Simulation summary

CdNbO₇VZn (P1) was studied in r²SCAN+rVV10 (remark: doubtful), where its electron band mass equals 1.92 mₑ.